Q: What does LDA give for a sheet of MoSeTe (+2.4% biaxial strain in its plane)?
A: The energy relative to the unstrained cell is 14.82 meV/atom and the mean in-plane stress, positive in tension is 2.838 N/m.

Q: What does PBE give for BrI2Na3 in P-3m1, trigonal (ε_biax = +3% in the (0001) plane, all other strains zero)?
A: The mean distance to the nearest neighbour is 3.221 Å, the shortest distance from I to its first shell of neighbours is 3.289 Å and the longest distance from I to its first shell of neighbours is 3.290 Å.

Q: What does WC give for ScPb2NbO6 in Amm2 (remark: doubtful: it includes the strain energy of another functional's geometry)?
A: The formation energy is -2.35 eV per atom.

Task: estimate the PBE result for AlBN2 in R3m (+1% biaxial strain in the (0001) plane, other dimensions held).
Answer: lowest optical phonon at the zone centre (negative if imaginary) 303.9 cm⁻¹